Computed values

compound  symmetry  system  theory  remark  result
Na₄Ti₃Mn₂O₁₂  P-3, no. 147  -  PBE+U  -  volume 11.1 Å³/atom
Ba₃PdMnO₆  R-3c, no. 167  -  r2SCAN meta-GGA  -  magnetic moment 0.46 μB/atom
Ba₂TiSnO₆  Pmm2, no. 25  +1% strain applied along the [001] axis  DFT (PBE)  -  lattice constant a 4.093 Å; lattice constant b 8.134 Å; lattice constant c 4.221 Å; density 6.348 g/cm³; mean distance to the nearest neighbour 2.153 Å; shortest distance from O to its first shell of neighbours 1.819 Å
Na₃Li₃CdBr₈  C2/m, no. 12  -  DFT (PBEsol)  -  shortest distance from Li to its first shell of neighbours 2.750 Å; longest distance from Li to its first shell of neighbours 2.852 Å
ScPtSn₂  P4/mmm, no. 123  -  DFT (PBEsol)  -  formation energy -0.63 eV/atom
TaNb3C2N2  Pmm2  -1.5% biaxial strain in the (100) plane  DFT (PBE)  -  lattice constant a 3.083 Å; lattice constant b 5.374 Å; lattice constant c 5.183 Å; density 9.895 g/cm³; mean distance to the nearest neighbour 2.190 Å; shortest distance from C to its first shell of neighbours 2.189 Å
In3GaO6  R3  -2% biaxial strain in the (0001) plane  PET-OMat-S (machine-learned potential)  -  energy relative to the unstrained cell 10.06 meV/atom; mean in-plane stress, positive in tension -6.556 GPa
CuZnS₂  Pmc2₁, no. 26  -2.25% [100] uniaxial strain, lateral dimensions fixed  PBE+D3  -  density of states within about 0.2 eV of the Fermi level 0.622 states/eV per atom
Sr2CrReO6  Fm-3m  +0.5% biaxial strain in the (001) plane  DFT (PBE)  doubtful  volume 12.3 Å³/atom
CrB-type YSi  -  -  RPBE  -  volume 22.1 Å³/atom
Ti2VC3  I4/mmm  -  DFT (PBEsol)  -  density of states within about 0.2 eV of the Fermi level 0.351 states/eV per atom; shear modulus (Hill average) 203.6 GPa; Young's modulus (Hill average) 493.1 GPa; elastic constant C11 538.6 GPa; elastic constant C12 185.5 GPa; elastic constant C13 125.9 GPa
CuCrS₂  R-3m, no. 166  -2% strain applied along the [0001] axis  MACE-MPA-0 (machine-learned potential)  -  energy relative to the unstrained cell 5.140 meV/atom; uniaxial stress, positive in tension -4.386 GPa